First-principles data

When hexagonal NbRh₃ in No. 194 (r2SCAN lattice parameters and atomic positions) is calculated with PBEsol + Boltzmann transport with a constant relaxation time (remark: the same calculation in r2SCAN missed its lab check on Hall coefficients for a constant mean free path; may not be converged), the ordinary weak-field Hall coefficient at 295 K (negative if electron-like) (field along a) is 2.02 ×10⁻¹⁰ m³/C, the ordinary weak-field Hall coefficient at 295 K (negative if electron-like) (field along c) is 4.62 ×10⁻¹⁰ m³/C and the ordinary weak-field Hall coefficient at 295 K (negative if electron-like) (averaged over directions) is 2.89 ×10⁻¹⁰ m³/C.

When tetragonal Li₂CuSn₂ in No. 141 (r2SCAN lattice parameters and atomic positions) is calculated with r²SCAN + Boltzmann transport with a constant mean free path (remark: this method missed its lab check), the ordinary weak-field Hall coefficient at 295 K (negative if electron-like) (field along a) is 6.40 ×10⁻¹⁰ m³/C, the ordinary weak-field Hall coefficient at 295 K (negative if electron-like) (field along c) is 2.27 ×10⁻¹⁰ m³/C and the ordinary weak-field Hall coefficient at 295 K (negative if electron-like) (averaged over directions) is 5.02 ×10⁻¹⁰ m³/C.

When orthorhombic Rh₃Te₂ in No. 63 (r2SCAN-relaxed structure, a < c < b) is calculated with r²SCAN + Boltzmann transport with a constant mean free path (remark: this method missed its lab check; the mean Hall coefficient's sign depends on the scattering that is assumed; the bands' parts of the mean Hall coefficient nearly cancel, so unequal scattering could change even its sign; so anisotropic that a polycrystal's value can lie far from the mean), the ordinary weak-field Hall coefficient at 295 K (negative if electron-like) (field along a) is -4.30 ×10⁻¹⁰ m³/C, the ordinary weak-field Hall coefficient at 295 K (negative if electron-like) (field along b) is 0.801 ×10⁻¹⁰ m³/C, the ordinary weak-field Hall coefficient at 295 K (negative if electron-like) (field along c) is 1.45 ×10⁻¹⁰ m³/C and the ordinary weak-field Hall coefficient at 295 K (negative if electron-like) (averaged over directions) is -0.682 ×10⁻¹⁰ m³/C.

We ran r²SCAN + Boltzmann transport with a constant mean free path on HfWSi in Pnma (r2SCAN structure, axes b < a < c) (remark: this method missed its lab check; a component's sign depends on the scattering that is assumed; the bands' parts of the mean Hall coefficient nearly cancel, so unequal scattering could change even its sign) and found that its ordinary weak-field Hall coefficient at 295 K (negative if electron-like) (field along a) is -0.502 ×10⁻¹⁰ m³/C, its ordinary weak-field Hall coefficient at 295 K (negative if electron-like) (field along b) is -3.40 ×10⁻¹⁰ m³/C, its ordinary weak-field Hall coefficient at 295 K (negative if electron-like) (field along c) is -0.609 ×10⁻¹⁰ m³/C and its ordinary weak-field Hall coefficient at 295 K (negative if electron-like) (averaged over directions) is -1.50 ×10⁻¹⁰ m³/C.

When Lu5Sn3 in P63/mcm (r2SCAN structure) is calculated with r²SCAN + spin-orbit coupling + Boltzmann transport with a constant mean free path (remark: the same calculation in r2SCAN missed its lab check; may not be converged), the ordinary weak-field Hall coefficient at 295 K (negative if electron-like) (field along a) is -10.3 ×10⁻¹⁰ m³/C, the ordinary weak-field Hall coefficient at 295 K (negative if electron-like) (field along c) is -11.0 ×10⁻¹⁰ m³/C and the ordinary weak-field Hall coefficient at 295 K (negative if electron-like) (averaged over directions) is -10.5 ×10⁻¹⁰ m³/C.

We ran r²SCAN + Boltzmann transport with a constant relaxation time on RhPb in P6/mmm (r2SCAN structure) (remark: this method missed its lab check on Hall coefficients for a constant mean free path; so anisotropic that a polycrystal's value can lie far from the mean) and found that its ordinary weak-field Hall coefficient at 295 K (negative if electron-like) (field along a) is 2.79 ×10⁻¹⁰ m³/C, its ordinary weak-field Hall coefficient at 295 K (negative if electron-like) (field along c) is -12.2 ×10⁻¹⁰ m³/C and its ordinary weak-field Hall coefficient at 295 K (negative if electron-like) (averaged over directions) is -2.20 ×10⁻¹⁰ m³/C.

We ran r²SCAN + Boltzmann transport with a constant relaxation time on NiP in Pbca (r2SCAN structure, axes a < c < b) (remark: this method missed its lab check on Hall coefficients for a constant mean free path; the mean Hall coefficient's sign depends on the scattering that is assumed) and found that its ordinary weak-field Hall coefficient at 295 K (negative if electron-like) (field along a) is 5.88 ×10⁻¹⁰ m³/C, its ordinary weak-field Hall coefficient at 295 K (negative if electron-like) (field along b) is 0.230 ×10⁻¹⁰ m³/C, its ordinary weak-field Hall coefficient at 295 K (negative if electron-like) (field along c) is -11.3 ×10⁻¹⁰ m³/C and its ordinary weak-field Hall coefficient at 295 K (negative if electron-like) (averaged over directions) is -1.72 ×10⁻¹⁰ m³/C.

We ran HSE06 + Boltzmann transport with a constant relaxation time on cubic Rh in No. 225 (r2SCAN lattice parameters and atomic positions) (remark: the same calculation in r2SCAN missed its lab check on Hall coefficients for a constant mean free path) and found that its ordinary weak-field Hall coefficient at 295 K (negative if electron-like) is -0.126 ×10⁻¹⁰ m³/C.

When NaAlGe in P4/nmm (r2SCAN structure) is calculated with PBEsol + Boltzmann transport with a constant mean free path (remark: the same calculation in r2SCAN missed its lab check; so anisotropic that a polycrystal's value can lie far from the mean), the ordinary weak-field Hall coefficient at 295 K (negative if electron-like) (field along a) is 106 ×10⁻¹⁰ m³/C, the ordinary weak-field Hall coefficient at 295 K (negative if electron-like) (field along c) is 6.12 ×10⁻¹⁰ m³/C and the ordinary weak-field Hall coefficient at 295 K (negative if electron-like) (averaged over directions) is 73.0 ×10⁻¹⁰ m³/C.

We ran PBEsol + Boltzmann transport with a constant mean free path on hexagonal ZrNiGa in No. 189 (r2SCAN lattice parameters and atomic positions) (remark: the same calculation in r2SCAN missed its lab check; so anisotropic that a polycrystal's value can lie far from the mean) and found that its ordinary weak-field Hall coefficient at 295 K (negative if electron-like) (field along a) is -1.76 ×10⁻¹⁰ m³/C, its ordinary weak-field Hall coefficient at 295 K (negative if electron-like) (field along c) is 53.2 ×10⁻¹⁰ m³/C and its ordinary weak-field Hall coefficient at 295 K (negative if electron-like) (averaged over directions) is 16.6 ×10⁻¹⁰ m³/C.

We ran r²SCAN + Boltzmann transport with a constant relaxation time on orthorhombic La₃Tl₅ in No. 63 (relaxed using the r2SCAN functional, b the shortest axis and c the longest) (remark: this method missed its lab check on Hall coefficients for a constant mean free path) and found that its ordinary weak-field Hall coefficient at 295 K (negative if electron-like) (field along a) is -3.03 ×10⁻¹⁰ m³/C, its ordinary weak-field Hall coefficient at 295 K (negative if electron-like) (field along b) is -4.87 ×10⁻¹⁰ m³/C, its ordinary weak-field Hall coefficient at 295 K (negative if electron-like) (field along c) is -7.78 ×10⁻¹⁰ m³/C and its ordinary weak-field Hall coefficient at 295 K (negative if electron-like) (averaged over directions) is -5.23 ×10⁻¹⁰ m³/C.

We ran HSE06 + Boltzmann transport with a constant mean free path on LuZn3 in Pnma (r2SCAN structure, axes b < a < c) (remark: the same calculation in r2SCAN missed its lab check; a component's sign depends on the scattering that is assumed) and found that its ordinary weak-field Hall coefficient at 295 K (negative if electron-like) (field along a) is 2.54 ×10⁻¹⁰ m³/C, its ordinary weak-field Hall coefficient at 295 K (negative if electron-like) (field along b) is -1.79 ×10⁻¹⁰ m³/C, its ordinary weak-field Hall coefficient at 295 K (negative if electron-like) (field along c) is 6.00 ×10⁻¹⁰ m³/C and its ordinary weak-field Hall coefficient at 295 K (negative if electron-like) (averaged over directions) is 2.25 ×10⁻¹⁰ m³/C.

We ran PBEsol + Boltzmann transport with a constant relaxation time on hexagonal LuIrSn in No. 189 (r2SCAN lattice parameters and atomic positions) (remark: the same calculation in r2SCAN missed its lab check on Hall coefficients for a constant mean free path; a component's sign depends on the scattering that is assumed; so anisotropic that a polycrystal's value can lie far from the mean) and found that its ordinary weak-field Hall coefficient at 295 K (negative if electron-like) (field along a) is 0.787 ×10⁻¹⁰ m³/C, its ordinary weak-field Hall coefficient at 295 K (negative if electron-like) (field along c) is 16.5 ×10⁻¹⁰ m³/C and its ordinary weak-field Hall coefficient at 295 K (negative if electron-like) (averaged over directions) is 6.01 ×10⁻¹⁰ m³/C.

When α-Ta₂C in No. 164 (r2SCAN lattice parameters and atomic positions) is calculated with LAK + Boltzmann transport with a constant mean free path (remark: the same calculation in r2SCAN missed its lab check), the ordinary weak-field Hall coefficient at 295 K (negative if electron-like) (field along a) is -13.2 ×10⁻¹⁰ m³/C, the ordinary weak-field Hall coefficient at 295 K (negative if electron-like) (field along c) is -10.4 ×10⁻¹⁰ m³/C and the ordinary weak-field Hall coefficient at 295 K (negative if electron-like) (averaged over directions) is -12.3 ×10⁻¹⁰ m³/C.

We ran PBEsol + Boltzmann transport with a constant relaxation time on tetragonal LaRhSi₃ in No. 107 (r2SCAN lattice parameters and atomic positions) (remark: the same calculation in r2SCAN missed its lab check on Hall coefficients for a constant mean free path) and found that its ordinary weak-field Hall coefficient at 295 K (negative if electron-like) (field along a) is 1.15 ×10⁻¹⁰ m³/C, its ordinary weak-field Hall coefficient at 295 K (negative if electron-like) (field along c) is 4.80 ×10⁻¹⁰ m³/C and its ordinary weak-field Hall coefficient at 295 K (negative if electron-like) (averaged over directions) is 2.37 ×10⁻¹⁰ m³/C.

When CsCl-type LaAg in Pm-3m (r2SCAN structure) is calculated with LAK + Boltzmann transport with a constant mean free path (remark: the same calculation in r2SCAN missed its lab check; the lattice has imaginary phonons at 295 K in one or more functionals), the ordinary weak-field Hall coefficient at 295 K (negative if electron-like) is 0.941 ×10⁻¹⁰ m³/C.

We ran LAK + Boltzmann transport with a constant mean free path on tetragonal Pd₅AgP in No. 123 (r2SCAN lattice parameters and atomic positions) (remark: the same calculation in r2SCAN missed its lab check) and found that its ordinary weak-field Hall coefficient at 295 K (negative if electron-like) (field along a) is -2.44 ×10⁻¹⁰ m³/C, its ordinary weak-field Hall coefficient at 295 K (negative if electron-like) (field along c) is -0.144 ×10⁻¹⁰ m³/C and its ordinary weak-field Hall coefficient at 295 K (negative if electron-like) (averaged over directions) is -1.68 ×10⁻¹⁰ m³/C.

We ran PBEsol + Boltzmann transport with electron-phonon scattering on rocksalt ScSb in No. 225 (remark: the same calculation in r2SCAN missed its lab check on Hall coefficients for a constant mean free path; without dispersion, so weakly bound layers or chains may lie too far apart) and found that its ordinary weak-field Hall coefficient at 295 K (negative if electron-like) is 3.87 ×10⁻¹⁰ m³/C and its phonon-limited Hall mobility at 295 K is 26 cm²/(V s).

We ran PBEsol + Boltzmann transport with electron-phonon scattering on B2 LuAu in Pm-3m (remark: the same calculation in r2SCAN missed its lab check on Hall coefficients for a constant mean free path) and found that its ordinary weak-field Hall coefficient at 295 K (negative if electron-like) is 0.868 ×10⁻¹⁰ m³/C and its phonon-limited Hall mobility at 295 K is 4.9 cm²/(V s).

We ran HSE06 + Boltzmann transport with a constant relaxation time on CaSi2 in I41/amd (r2SCAN structure) (remark: the same calculation in r2SCAN missed its lab check on Hall coefficients for a constant mean free path) and found that its ordinary weak-field Hall coefficient at 295 K (negative if electron-like) (field along a) is 2.27 ×10⁻¹⁰ m³/C, its ordinary weak-field Hall coefficient at 295 K (negative if electron-like) (field along c) is 2.12 ×10⁻¹⁰ m³/C and its ordinary weak-field Hall coefficient at 295 K (negative if electron-like) (averaged over directions) is 2.22 ×10⁻¹⁰ m³/C.

We ran LAK + Boltzmann transport with a constant relaxation time on orthorhombic YNiGa in No. 62 (relaxed using the r2SCAN functional, b the shortest axis and c the longest) (remark: the same calculation in r2SCAN missed its lab check on Hall coefficients for a constant mean free path; a component's sign depends on the scattering that is assumed) and found that its ordinary weak-field Hall coefficient at 295 K (negative if electron-like) (field along a) is -0.375 ×10⁻¹⁰ m³/C, its ordinary weak-field Hall coefficient at 295 K (negative if electron-like) (field along b) is -6.06 ×10⁻¹⁰ m³/C, its ordinary weak-field Hall coefficient at 295 K (negative if electron-like) (field along c) is 0.628 ×10⁻¹⁰ m³/C and its ordinary weak-field Hall coefficient at 295 K (negative if electron-like) (averaged over directions) is -1.93 ×10⁻¹⁰ m³/C.

When tetragonal YRu₂Si₂ in No. 139 (r2SCAN lattice parameters and atomic positions) is calculated with LAK + Boltzmann transport with a constant mean free path (remark: the same calculation in r2SCAN missed its lab check), the ordinary weak-field Hall coefficient at 295 K (negative if electron-like) (field along a) is 1.89 ×10⁻¹⁰ m³/C, the ordinary weak-field Hall coefficient at 295 K (negative if electron-like) (field along c) is 1.24 ×10⁻¹⁰ m³/C and the ordinary weak-field Hall coefficient at 295 K (negative if electron-like) (averaged over directions) is 1.67 ×10⁻¹⁰ m³/C.

We ran PBEsol + Boltzmann transport with a constant mean free path on tetragonal MgAl₂ in No. 141 (r2SCAN lattice parameters and atomic positions) (remark: the same calculation in r2SCAN missed its lab check) and found that its ordinary weak-field Hall coefficient at 295 K (negative if electron-like) (field along a) is 0.066 ×10⁻¹⁰ m³/C, its ordinary weak-field Hall coefficient at 295 K (negative if electron-like) (field along c) is -0.766 ×10⁻¹⁰ m³/C and its ordinary weak-field Hall coefficient at 295 K (negative if electron-like) (averaged over directions) is -0.212 ×10⁻¹⁰ m³/C.

We ran r²SCAN + spin-orbit coupling + Boltzmann transport with a constant mean free path on orthorhombic LuTe₃ in No. 63 (r2SCAN-relaxed structure, a < c < b) (remark: the same calculation in r2SCAN missed its lab check; without dispersion, so weakly bound layers or chains may lie too far apart; so anisotropic that a polycrystal's value can lie far from the mean; numerically unsure, as it hardly conducts in one direction) and found that its ordinary weak-field Hall coefficient at 295 K (negative if electron-like) (field along a) is -2.13 ×10⁻¹⁰ m³/C, its ordinary weak-field Hall coefficient at 295 K (negative if electron-like) (field along b) is 0.057 ×10⁻¹⁰ m³/C, its ordinary weak-field Hall coefficient at 295 K (negative if electron-like) (field along c) is -13.3 ×10⁻¹⁰ m³/C and its ordinary weak-field Hall coefficient at 295 K (negative if electron-like) (averaged over directions) is -5.11 ×10⁻¹⁰ m³/C.

We ran r²SCAN + Boltzmann transport with a constant mean free path on hexagonal Zr₅Sb₄ in No. 193 (r2SCAN lattice parameters and atomic positions) (remark: this method missed its lab check; the mean Hall coefficient's sign depends on the scattering that is assumed; the bands' parts of the mean Hall coefficient nearly cancel, so unequal scattering could change even its sign; so anisotropic that a polycrystal's value can lie far from the mean) and found that its ordinary weak-field Hall coefficient at 295 K (negative if electron-like) (field along a) is -5.70 ×10⁻¹⁰ m³/C, its ordinary weak-field Hall coefficient at 295 K (negative if electron-like) (field along c) is 16.3 ×10⁻¹⁰ m³/C and its ordinary weak-field Hall coefficient at 295 K (negative if electron-like) (averaged over directions) is 1.64 ×10⁻¹⁰ m³/C.

When monoclinic Cs₃Cu₈Se₆ in No. 12 (r²SCAN geometry, b < c < a setting) is calculated with r²SCAN + Boltzmann transport with a constant relaxation time (remark: this method missed its lab check on Hall coefficients for a constant mean free path; the mean Hall coefficient's sign depends on the scattering that is assumed; so anisotropic that a polycrystal's value can lie far from the mean), the ordinary weak-field Hall coefficient at 295 K (negative if electron-like) (averaged over directions) is -1.58 ×10⁻¹⁰ m³/C.

We ran r²SCAN + Boltzmann transport with a constant relaxation time on hexagonal MoNiP₂ in No. 194 (r2SCAN lattice parameters and atomic positions) (remark: this method missed its lab check on Hall coefficients for a constant mean free path; the mean Hall coefficient's sign depends on the scattering that is assumed) and found that its ordinary weak-field Hall coefficient at 295 K (negative if electron-like) (field along a) is 4.65 ×10⁻¹⁰ m³/C, its ordinary weak-field Hall coefficient at 295 K (negative if electron-like) (field along c) is -7.33 ×10⁻¹⁰ m³/C and its ordinary weak-field Hall coefficient at 295 K (negative if electron-like) (averaged over directions) is 0.654 ×10⁻¹⁰ m³/C.

We ran r²SCAN + spin-orbit coupling + Boltzmann transport with a constant relaxation time on tetragonal RbCu₄S₃ in No. 123 (r2SCAN lattice parameters and atomic positions) (remark: the same calculation in r2SCAN missed its lab check on Hall coefficients for a constant mean free path; so anisotropic that a polycrystal's value can lie far from the mean) and found that its ordinary weak-field Hall coefficient at 295 K (negative if electron-like) (field along a) is 7.96 ×10⁻¹⁰ m³/C, its ordinary weak-field Hall coefficient at 295 K (negative if electron-like) (field along c) is 4.35 ×10⁻¹⁰ m³/C and its ordinary weak-field Hall coefficient at 295 K (negative if electron-like) (averaged over directions) is 6.75 ×10⁻¹⁰ m³/C.

We ran LAK + Boltzmann transport with a constant relaxation time on monoclinic Bi₄I in No. 12 (r²SCAN geometry, b < c < a setting) (remark: the same calculation in r2SCAN missed its lab check on Hall coefficients for a constant mean free path; without dispersion, so weakly bound layers or chains may lie too far apart; the mean Hall coefficient's sign depends on the scattering that is assumed; so anisotropic that a polycrystal's value can lie far from the mean) and found that its ordinary weak-field Hall coefficient at 295 K (negative if electron-like) (averaged over directions) is -7.62 ×10⁻¹⁰ m³/C.

We ran r²SCAN + Boltzmann transport with a constant relaxation time on hexagonal ScRu₆P₄ in No. 187 (r2SCAN lattice parameters and atomic positions) (remark: this method missed its lab check on Hall coefficients for a constant mean free path; a component's sign depends on the scattering that is assumed; so anisotropic that a polycrystal's value can lie far from the mean) and found that its ordinary weak-field Hall coefficient at 295 K (negative if electron-like) (field along a) is -1.09 ×10⁻¹⁰ m³/C, its ordinary weak-field Hall coefficient at 295 K (negative if electron-like) (field along c) is 4.22 ×10⁻¹⁰ m³/C and its ordinary weak-field Hall coefficient at 295 K (negative if electron-like) (averaged over directions) is 0.676 ×10⁻¹⁰ m³/C.

When SrPt2As2 in P4/nmm (r2SCAN structure) is calculated with r²SCAN + spin-orbit coupling + Boltzmann transport with a constant relaxation time (remark: the same calculation in r2SCAN missed its lab check on Hall coefficients for a constant mean free path; so anisotropic that a polycrystal's value can lie far from the mean), the ordinary weak-field Hall coefficient at 295 K (negative if electron-like) (field along a) is 7.19 ×10⁻¹⁰ m³/C, the ordinary weak-field Hall coefficient at 295 K (negative if electron-like) (field along c) is -2.73 ×10⁻¹⁰ m³/C and the ordinary weak-field Hall coefficient at 295 K (negative if electron-like) (averaged over directions) is 3.88 ×10⁻¹⁰ m³/C.

We ran r²SCAN + spin-orbit coupling + Boltzmann transport with a constant relaxation time on Ni3Ti-type TiPt₃ (r2SCAN lattice parameters and atomic positions) (remark: the same calculation in r2SCAN missed its lab check on Hall coefficients for a constant mean free path) and found that its ordinary weak-field Hall coefficient at 295 K (negative if electron-like) (field along a) is 60.6 ×10⁻¹⁰ m³/C, its ordinary weak-field Hall coefficient at 295 K (negative if electron-like) (field along c) is 201 ×10⁻¹⁰ m³/C and its ordinary weak-field Hall coefficient at 295 K (negative if electron-like) (averaged over directions) is 107 ×10⁻¹⁰ m³/C.